Calculated properties

HSE06 with spin-orbit coupling where it matters, over all directions gives HfSe2S (P21/m) (carriers: electrons) an electron effective mass m* of 0.28 m₀. Boltzmann equation in PET-MAD, on a structure that the potential relaxed and DFT didn't gives As2 Be2 Zn1 (No. 115) (temperature: 300) an average κL at 300 K (MLIP, BTE) of 6.50 W/mK, a lattice thermal conductivity along the most conductive direction at 300 K from the Boltzmann transport equation with a machine-learned potential of 7.37 W/mK, a lattice thermal conductivity along the least conductive direction at 300 K (BTE, machine-learned potential) of 4.76 W/mK, a κL,max/κL,min at 300 K (MLIP, BTE) of 1.55, a directionally averaged lattice thermal conductivity κL of the isotopically pure crystal at 300 K from the phonon BTE with an ML potential of 6.56 W/mK and a phonon ⟨Γ/ω⟩ at 300 K (MLIP, BTE) of 2.76 %. r2SCAN meta-GGA predicts that a (001)-oriented Fe1 Na1 S2 surface (No. 33) (remark: may be polar) has a γ_surf of 0.66 J/m2. r2SCAN meta-GGA predicts that Pd1 Y1 (No. 63) has a V/N of 22.3 Å^3/atom. a symmetry test for piezoelectricity gives Na2 O7 W2 (No. 64) a maximum piezoelectric energy-harvesting FOM (e31,f)²/(ε_0ε_r) of 0.0 GPa, a hydrostatic piezoelectric coefficient dh of 0.0 pC/N, a maximum shear-mode piezoelectric charge coefficient of 0.0 pC/N and a maximum thickness-shear mode (TSM) coupling k² of 0.0 %. r2SCAN meta-GGA predicts that Lu3 N4 Zr1 (No. 221) has a mass per unit volume of 10.87 g/cm^3, a signed distance to the hull of all other phases (positive above) of 7 meV atom⁻¹, a cohesive energy Ec of 6.78 eV per atom and an electronic density of states at the Fermi level N(EF) of 0.13 per eV per atom. r2SCANh predicts that M'-YTaO₄ (No. 13) has a magnetic moment per atom of 0.00 μ_B/atom. r2SCAN meta-GGA gives Ga1 O4 V1 (No. 9) a static dielectric constant of 6.8. r2SCAN meta-GGA predicts that NaSc2O3 (P-3m1) has an E_f of -3.09 eV per atom. r2SCAN+rVV10 gives Al2 As1 Ge1 K1 (No. 10) an a-axis lattice thermal conductivity at 300 K (r2SCAN, phonon BTE) of 7.30 W/mK, a r2SCAN lattice thermal conductivity κL in the b direction at 300 K from the phonon Boltzmann equation of 8.20 W/mK, a lattice thermal conductivity along the c axis at 300 K (BTE, r2SCAN) of 2.82 W/mK, a Λ at κ_cum/κL = 0.5 (r2SCAN phonon BTE, 300 K) of 25.7 nm, an isotope-pure κph at T = 300 K, averaged over directions (BTE, r2SCAN) of 6.23 W/mK and a 4ph scattering rate Γ_4ph normalised by the total rate for heat-carrying modes at 300 K (BTE with r2SCAN force constants) of 11.2 %. r2SCAN+rVV10 predicts that C1 Ta1 (No. 194) has a magnetic moment per atom of 0.00 μ_B/atom. r2SCAN meta-GGA gives B3 Co10 Fe1 (No. 225) a shear modulus of elasticity of 85 GPa and a Young's modulus (Y) of 226 GPa. r2SCAN+rVV10 gives In2 Nb1 S2 (No. 187) a magnetic moment per atom of 0.00 μ_B/atom. first-order quasi-harmonic phonons in HSE06 (with r2SCAN's k-mesh correction) gives Be1 O8 Si2 Zn3 (No. 146) a quasi-harmonic atomic volume at 300 K (HSE06) of 11.56 Å^3/atom and a proportion of the positive thermal expansion contribution cancelled by negative-Grüneisen phonons at 300 K in HSE06 of 34 %. r2SCAN, Reuss's bound at 300 K predicts that Ca3 Ga4 O9 (No. 35) has a Reuss bulk modulus KR at 300 K (r2SCAN) of 99.4 GPa. HSE06 with spin-orbit coupling where it matters, over all directions predicts that Hg1 P4 (No. 166) has an electron effective mass m* of 0.09 m₀. r2SCAN meta-GGA gives a (110)-oriented Al1 Cu1 Fe4 S8 surface (No. 216) a γ_surf of 0.55 J/m2. r2SCAN meta-GGA predicts that CaTiGe2Se6 (R3) has a magnetic moment per atom of 0.00 μ_B/atom. r2SCAN meta-GGA predicts that Tl2Pb2O3 (P21/c) has an E_f of -0.92 eV per atom. Boltzmann equation in r2SCAN, with Ca's mass set to 112 predicts that CaHfO3 (R-3) (temperature: 300, mass of: Ca, mass: 112.0) has a share of κ_lat due to interband phonon tunnelling at 300 K (r2SCAN, Boltzmann equation, mass substitution on one element) of 2.71 %, a four-phonon contribution to the total scattering rate of heat-carrying phonons at 300 K with one element's mass modified (BTE, r2SCAN) of 4.5 %, a phonon mean free path at 50% cumulative lattice thermal conductivity at 300 K (BTE, r2SCAN, one element's mass changed) of 103.3 nm, an a-axis lattice thermal conductivity κ_lat at 300 K with mass substitution on one element (r2SCAN, phonon BTE) of 10.60 W/mK, a κl,b (300 K, BTE, r2SCAN, mass substitution on one element) of 10.60 W/mK and a lattice thermal conductivity along the c axis at 300 K (BTE, r2SCAN, one element's mass modified) of 8.17 W/mK. evGW0 gives In1 Se3 Y1 (No. 160) a theoretical Eg of 1.97 eV. r2SCAN meta-GGA predicts that Ca2 O8 Sn3 (No. 166) has a compression modulus of 121 GPa. r2SCAN with the coupling to phonons gives Nb1 Ru2 Ti1 (No. 225) (spin-orbit: if heavy) a Sommerfeld coefficient γ (r2SCAN, SOC-corrected where applicable) of 19.07 mJ/(mol K²). r2SCAN+rVV10 predicts that the (201) surface of MgTe2 (Pnnm) has a γ_surf of 0.50 J/m2.